Calculated properties

1. cesium neodymium mercury telluride CsNdHgTe3 [Cmcm]: HSE06 (remark: 4f levels left out) calculated band gap E_g 1.70 eV
2. MoOF3 [Cmcm]: r2SCAN maximum local moment m_max 0.40 μ_B, magnetisation μ_0M 0.00 T, E(lowest non-FM order) − E(FM) -22 meV per magnetic atom